* cubic Ti₄Si₃C [#221]: HSE06 (remark: doubtful: the cell and its end members may not have kept one structure) energy of mixing from TiC and TiSi in the Fm-3m structure 312.4 meV/atom